DFT results

G0W0@r2SCAN, with spin-orbit coupling where it matters, averaged at 300 K, over all directions gives 2H-SnS₂ (space group #164) (start: r²SCAN, carriers: electrons) a ⟨me*⟩ (G₀W₀) of 0.45 m₀.
G0W0@r2SCAN, with spin-orbit coupling where it matters, averaged at 300 K, over all directions gives AlGa₃Sm₄Sr₄O₁₆ (space group #2) (start: r²SCAN, carriers: both) (remark: without spin-orbit coupling) a ⟨me*⟩ (G₀W₀) of 0.63 m₀ and an average hole effective mass (G0W0) of 2.07 m₀.